According to transition-state theory on ωB97M-V//r2SCAN+rVV10, the ligand transfer F* + SiHCl(CH3)2 → Cl* + SiHF(CH3)2, which hands Cl to a top Si atom (originally bonded to 3 O and 1 F) on a-SiO₂ with an areal fluorine density of 4.1×10¹⁴ cm⁻² (1.45 nm² surface cell) (remark: r2SCAN+rVV10 missed its lab check on barriers; one patch of a glass that a learned potential made) has a log10 of the reaction rate per free site (s⁻¹) from the gas at 1 Torr and 150 °C of -16.3, a log10 of the reaction rate per free site (s⁻¹) from the gas at 1 Torr and 250 °C of -13.1, a log10 of the reaction rate per free site (s⁻¹) from the gas at 1 Torr and 350 °C of -11.0, a log10 k (k in s⁻¹) at 150 °C, starting from the adsorbed state of -9.7, a log10 k (k in s⁻¹) at 250 °C, starting from the adsorbed state of -5.6 and a log10 k (k in s⁻¹) at 350 °C, starting from the adsorbed state of -2.8. According to transition-state theory on rev-vdW-DF2//r2SCAN+rVV10, the reaction SiH2Cl2(g) → SiH2Cl* + Cl* (dissociative adsorption; the two halves go to the two atoms of one dimer) at whichever two nearby dimer atoms give the lowest path (bare Si and bare Si) on clean silicon (001) 2×1 surface under an equibiaxial in-plane strain of −3.0% (2.22 nm² surface cell) (remark: r2SCAN+rVV10 missed its lab check on barriers) has a log10 of the reaction rate per free site in s⁻¹ from the gas at 1 Torr and 400 °C of 2.6, a log10 of the reaction rate per free site in s⁻¹ from the gas at 1 Torr and 600 °C of 2.3, a log10 of the reaction rate per free site in s⁻¹ from the gas at 1 Torr and 800 °C of 2.2, a log10 of the reaction rate per free site in s⁻¹ from the gas at 1 Torr and 1000 °C of 2.1, a log10 k (s⁻¹) for barrier crossing from the adsorbed state, 400 °C of 10.9 and a log10 k (s⁻¹) for barrier crossing from the adsorbed state, 600 °C of 11.1.